First-principles data

- BiSbTe3 [No. 10], La_Sb, ordered alloy: r2SCAN+rVV10 Bader charge of the La atom (defect charge 0) 1.69 e